DFT results

According to r2SCAN+rVV10 shifted to the HSE06 gap, the francium rhenium bromide Fr2ReBr6 [Fm-3m, #225] has an onset of direct absorption at 10 per μm of 3.13 eV, a direct absorption at 589 nm of 0.00 per μm and an efficiency of an ideal solar cell 0.5 μm thick by direct absorption of 2.6 %. According to r2SCAN shifted to the HSE06 gap, the thallium calcium uranium oxide Tl4CaU3O12 [Im-3m, #229] has an onset of direct absorption at 10 per μm of 3.75 eV, a direct absorption at 589 nm of 0.00 per μm and an efficiency of an ideal solar cell 0.5 μm thick by direct absorption of 1.5 %. At the r2SCAN+U shifted to the HSE06 gap level, pyrochlore Sc2Mn2O7 shows an onset of direct absorption at 10 per μm of 3.51 eV, a direct absorption at 589 nm of 0.00 per μm and an efficiency of an ideal solar cell 0.5 μm thick by direct absorption of 5.0 %. At the r2SCAN shifted to the HSE06 gap level, the cesium actinium fluoride Cs3AcF7 [Cm, #8] shows an onset of direct absorption at 10 per μm of 1.96 eV and an efficiency of an ideal solar cell 0.5 μm thick by direct absorption of 23.3 %. At the r2SCAN+rVV10 shifted to the HSE06 gap level, Zr2AtBr5 [Amm2] shows an onset of direct absorption at 10 per μm of 1.26 eV and an efficiency of an ideal solar cell 0.5 μm thick by direct absorption of 20.9 %. At the r2SCAN shifted to the HSE06 gap level, the barium scandium neptunium oxide Ba2ScNpO6 [Fm-3m, #225] shows an onset of direct absorption at 10 per μm of 3.55 eV, a direct absorption at 589 nm of 0.00 per μm and an efficiency of an ideal solar cell 0.5 μm thick by direct absorption of 1.4 %. According to r2SCAN+rVV10 shifted to the HSE06 gap, the rubidium cadmium uranium telluride Rb2CdU2Te6 [C2/m, #12] has an onset of direct absorption at 10 per μm of 1.89 eV and an efficiency of an ideal solar cell 0.5 μm thick by direct absorption of 24.0 %. At the r2SCAN shifted to the HSE06 gap level, the sodium radium rhenium oxide NaRa2ReO6 [Fm-3m, #225] shows an onset of direct absorption at 10 per μm of 3.89 eV, a direct absorption at 589 nm of 0.00 per μm and an efficiency of an ideal solar cell 0.5 μm thick by direct absorption of 0.8 %. According to r2SCAN shifted to the HSE06 gap, K4Pa3NbO12 [Im-3m] has an onset of direct absorption at 10 per μm of 5.29 eV, a direct absorption at 589 nm of 0.00 per μm and an efficiency of an ideal solar cell 0.5 μm thick by direct absorption of 0.0 %. At the r2SCAN shifted to the HSE06 gap level, LaBaLiTeO6 [F-43m, #216] shows an onset of direct absorption at 10 per μm of 5.57 eV, a direct absorption at 589 nm of 0.00 per μm and an efficiency of an ideal solar cell 0.5 μm thick by direct absorption of 0.0 %. At the r2SCAN+rVV10 shifted to the HSE06 gap level, the lithium thallium rhenium chloride Li2TlReCl8 [P-1, #2] shows an onset of direct absorption at 10 per μm of 1.85 eV and an efficiency of an ideal solar cell 0.5 μm thick by direct absorption of 14.1 %. According to r2SCAN shifted to the HSE06 gap, Zn(NO3)2 (zinc nitrate) [Pa-3, #205] has an onset of direct absorption at 10 per μm of 6.77 eV, a direct absorption at 589 nm of 0.00 per μm and an efficiency of an ideal solar cell 0.5 μm thick by direct absorption of 0.0 %. According to r2SCAN+U+rVV10 shifted to the HSE06 gap, K4MnCl6 [Im-3m] has an onset of direct absorption at 10 per μm of 6.74 eV, a direct absorption at 589 nm of 0.00 per μm and an efficiency of an ideal solar cell 0.5 μm thick by direct absorption of 0.0 %. According to r2SCAN shifted to the HSE06 gap, KMgH3 (potassium magnesium hydride) [Pm-3m, #221] has an onset of direct absorption at 10 per μm of 6.27 eV, a direct absorption at 589 nm of 0.00 per μm and an efficiency of an ideal solar cell 0.5 μm thick by direct absorption of 0.0 %. According to r2SCAN+rVV10 shifted to the HSE06 gap, K3HPo [Pm-3m] has an onset of direct absorption at 10 per μm of 3.63 eV, a direct absorption at 589 nm of 0.00 per μm and an efficiency of an ideal solar cell 0.5 μm thick by direct absorption of 1.8 %. At the r2SCAN shifted to the HSE06 gap level, Cs2B12H12 (cesium dodecaborate) [Fm-3, #202] shows an onset of direct absorption at 10 per μm of 7.33 eV, a direct absorption at 589 nm of 0.00 per μm and an efficiency of an ideal solar cell 0.5 μm thick by direct absorption of 0.0 %. According to r2SCAN shifted to the HSE06 gap, hieratite (potassium hexafluorosilicate) has an onset of direct absorption at 10 per μm of 10.98 eV, a direct absorption at 589 nm of 0.00 per μm and an efficiency of an ideal solar cell 0.5 μm thick by direct absorption of 0.0 %. According to r2SCAN+U+rVV10 shifted to the HSE06 gap, Cs2AgCrCl6 [Fm-3m] has an onset of direct absorption at 10 per μm of 3.37 eV, a direct absorption at 589 nm of 0.00 per μm and an efficiency of an ideal solar cell 0.5 μm thick by direct absorption of 1.8 %. At the r2SCAN+U shifted to the HSE06 gap level, Fe3P6O20 [C2221, #20] shows an onset of direct absorption at 10 per μm of 1.22 eV and an efficiency of an ideal solar cell 0.5 μm thick by direct absorption of 29.7 %. According to r2SCAN shifted to the HSE06 gap, CaSr2TeO6 [Fm-3m, #225] has an onset of direct absorption at 10 per μm of 6.73 eV, a direct absorption at 589 nm of 0.00 per μm and an efficiency of an ideal solar cell 0.5 μm thick by direct absorption of 0.0 %. According to r2SCAN+rVV10 shifted to the HSE06 gap, the thallium titanium chloride Tl2TiCl6 [Fm-3m, #225] has an onset of direct absorption at 10 per μm of 3.60 eV, a direct absorption at 589 nm of 0.00 per μm and an efficiency of an ideal solar cell 0.5 μm thick by direct absorption of 1.7 %. According to r2SCAN shifted to the HSE06 gap, Rb4LaNp3O12 [Im-3m] has an onset of direct absorption at 10 per μm of 3.24 eV, a direct absorption at 589 nm of 0.00 per μm and an efficiency of an ideal solar cell 0.5 μm thick by direct absorption of 4.1 %. According to r2SCAN shifted to the HSE06 gap, the rubidium lithium strontium fluoride Rb2Li2SrF7 [C2/m, #12] has an onset of direct absorption at 10 per μm of 1.01 eV and an efficiency of an ideal solar cell 0.5 μm thick by direct absorption of 27.5 %. According to r2SCAN shifted to the HSE06 gap, NaSrRhH6 [F-43m] has an onset of direct absorption at 10 per μm of 5.22 eV, a direct absorption at 589 nm of 0.00 per μm and an efficiency of an ideal solar cell 0.5 μm thick by direct absorption of 0.0 %. According to r2SCAN+rVV10 shifted to the HSE06 gap, cubic perovskite cesium cadmium chloride has an onset of direct absorption at 10 per μm of 5.90 eV, a direct absorption at 589 nm of 0.00 per μm and an efficiency of an ideal solar cell 0.5 μm thick by direct absorption of 0.1 %. According to r2SCAN+U shifted to the HSE06 gap, the cesium sodium molybdenum fluoride Cs2NaMoF6 [Fm-3m, #225] has an onset of direct absorption at 10 per μm of 8.17 eV, a direct absorption at 589 nm of 0.00 per μm and an efficiency of an ideal solar cell 0.5 μm thick by direct absorption of 0.0 %. According to r2SCAN shifted to the HSE06 gap, NaBi2Sb3O11 [Pn-3] has an onset of direct absorption at 10 per μm of 4.90 eV, a direct absorption at 589 nm of 0.00 per μm and an efficiency of an ideal solar cell 0.5 μm thick by direct absorption of 0.0 %. At the r2SCAN shifted to the HSE06 gap level, the potassium strontium cobalt hydride KSrCoH6 [F-43m, #216] shows an onset of direct absorption at 10 per μm of 5.97 eV, a direct absorption at 589 nm of 0.00 per μm and an efficiency of an ideal solar cell 0.5 μm thick by direct absorption of 0.0 %. At the r2SCAN shifted to the HSE06 gap + spin-orbit coupling level, NaRa2AmO6 [Fm-3m] shows an onset of direct absorption at 10 per μm of 4.76 eV, a direct absorption at 589 nm of 0.00 per μm and an efficiency of an ideal solar cell 0.5 μm thick by direct absorption of 0.2 %. At the r2SCAN shifted to the HSE06 gap level, perovskite cesium cadmium fluoride shows an onset of direct absorption at 10 per μm of 7.43 eV, a direct absorption at 589 nm of 0.00 per μm and an efficiency of an ideal solar cell 0.5 μm thick by direct absorption of 0.0 %. According to r2SCAN shifted to the HSE06 gap, the cesium rubidium yttrium fluoride Cs2RbYF6 [Fm-3m, #225] has an onset of direct absorption at 10 per μm of 9.59 eV, a direct absorption at 589 nm of 0.00 per μm and an efficiency of an ideal solar cell 0.5 μm thick by direct absorption of 0.0 %. According to r2SCAN shifted to the HSE06 gap, K6O5PCl [F-43m, #216] has an onset of direct absorption at 10 per μm of 4.23 eV, a direct absorption at 589 nm of 0.00 per μm and an efficiency of an ideal solar cell 0.5 μm thick by direct absorption of 1.9 %.